Crystal; Symmetry; Functional; Average Bader charge of Ti [e]; Average Bader charge of Co [e]; Average Bader charge of Os [e]; Average Bader charge of Al [e]
TiCoOsAl; F-43m; r²SCAN; 1.48; -0.82; -2.69; 2.03